Calculated properties

formula; symmetry; method; remark; energy at which direct absorption first reaches 1 per micrometre [eV]; calculated absorption onset energy minus bandgap [eV]; energy at which direct absorption first reaches 10 per micrometre [eV]; 589 nm absorption coefficient due to k-conserving transitions [per μm]; theoretical maximum power conversion efficiency of a 0.5 μm thick solar cell from direct absorption [%]
PbN2Cl2; C2/m; r2SCAN shifted to the HSE06 gap with spin–orbit coupling; -; 4.15; 0.66; 4.36; 0.00; 0.0
SrMn2O4; Pmmn; r2SCAN+U shifted to the HSE06 gap; -; 3.60; 0.03; 5.11; 0.00; 0.8
gamma-LiFeO2; -; r2SCAN+U shifted to the HSE06 gap; -; 3.55; 0.13; 3.70; 0.00; 1.0
Y2Sc4S9; P-3c1; r2SCAN shifted to the HSE06 gap; -; 3.11; 0.25; 3.29; 0.00; 3.2
Cs5PmO4; Pmmn; r2SCAN+rVV10 shifted to the HSE06 gap; 4f levels left out; 3.87; 0.98; 4.54; 0.00; 0.6
NaHgRhF6; P-31c; r2SCAN shifted to the HSE06 gap; -; 3.50; 0.14; 3.63; 0.00; 1.3
C12H8AgF3N2O4S; P-1; r2SCAN+rVV10 shifted to the HSE06 gap; -; 3.28; 0.04; 4.45; 0.00; 1.3
Ca3Ta4O12F2; R-3m; r2SCAN shifted to the HSE06 gap; -; 5.44; 0.34; 5.94; 0.00; 0.0
C8H9F8N4NiP; C2/c; r2SCAN+rVV10 shifted to the HSE06 gap; -; 3.97; 0.05; 4.83; 0.00; 0.0
LiPbNpO5; C2/c; r2SCAN shifted to the HSE06 gap; -; 3.43; 0.53; 3.81; 0.00; 2.8
C6H11BrO2; P2_1/c; r2SCAN+rVV10 shifted to the HSE06 gap; -; 6.57; 0.07; 6.67; 0.00; 0.0
Pb2Mo(PO4)(P2O7); P21/c; r2SCAN+U shifted to the HSE06 gap; -; 4.09; 0.12; 5.36; 0.00; 0.0
C12H8N2O6U; Cc; r2SCAN+rVV10 shifted to the HSE06 gap; -; 4.11; 0.03; 4.98; 0.00; 0.0
NaCrP2O7; P2_1/c; r2SCAN+U shifted to the HSE06 gap; -; 5.32; 0.14; 6.23; 0.00; 0.0
dolomite-type MnSn(BO3)2; -; r2SCAN+U shifted to the HSE06 gap; -; 4.68; 0.54; 5.59; 0.00; 0.0
Na2TlNpCl6; R3; r2SCAN+rVV10 shifted to the HSE06 gap; -; 4.88; 1.05; 5.07; 0.00; 0.0
ZnS; P3m1; r2SCAN shifted to the HSE06 gap; -; 3.41; 0.03; 4.57; 0.00; 1.6
K3Sm2ErSe6; C2/m; r2SCAN+rVV10 shifted to the HSE06 gap; 4f levels left out; 3.40; 0.73; 3.52; 0.00; 1.4
AcHICl; R3m; r2SCAN+rVV10 shifted to the HSE06 gap; -; 4.94; 0.08; 5.22; 0.00; 0.0
In2GaF5; I4mm; r2SCAN+rVV10 shifted to the HSE06 gap; -; 3.69; 0.34; 3.84; 0.00; 0.7
RbFeCl3·2H2O; Pcca; r2SCAN+U shifted to the HSE06 gap; -; 5.12; 1.06; 5.22; 0.00; 0.0
CsTl2Bi2Cl9; P-3m1; r2SCAN+rVV10 shifted to the HSE06 gap; -; 3.83; 0.14; 4.03; 0.00; 0.2
Cs2(N3)I; P4/mbm; r2SCAN shifted to the HSE06 gap with spin–orbit coupling; -; 5.39; 0.21; 5.71; 0.00; 0.0
K2TlGaO4; I-4; r2SCAN shifted to the HSE06 gap; -; 2.83; 0.03; 3.45; 0.00; 6.4